Computed values

CsLa2Te3 in P-3m1 by BEEF-vdW -> heat of formation -1.53 eV per atom
monoclinic K$_{2}$SbSe$_{4}$Y in P2/m by r²SCAN+rVV10 -> heat of formation -1.43 eV per atom
triclinic As$_{2}$Hg$_{3}$Mg$_{2}$O$_{8}$ in P-1 by r²SCAN+rVV10 -> heat of formation -1.62 eV per atom
hexagonal MgNNi in P-6m2 by r²SCAN -> heat of formation -0.41 eV per atom
triclinic AlNaO$_{4}$Si in P1 by r²SCAN+rVV10 -> heat of formation -2.98 eV per atom [experiment: AlNaO4Si (nepheline, P63): formation enthalpy -2090.4 kJ/mol, or -3.0951 eV/atom (298 K)]
K2Cd2O3 in P21/c by HSE -> heat of formation -1.11 eV per atom
ScTaS4 in P2/m by vdW-DF3-opt2 -> heat of formation -1.41 eV per atom
1T-NbSe$_{2}$ by r²SCAN+rVV10 -> heat of formation -0.96 eV per atom
cubic GaNSc$_{3}$ in Pm-3m by r²SCAN -> heat of formation -1.29 eV per atom
CsNaCd3O4 in Cm by HSE -> heat of formation -1.10 eV per atom
Sr(N3)2 in R-3m by r²SCAN -> heat of formation -0.15 eV per atom [experiment: Sr(N3)2 (Fddd): formation enthalpy 0.013 eV/atom (298 K)]
Sr2PtGaGe2 in P-6m2 by r²SCAN+rVV10 -> heat of formation -0.78 eV per atom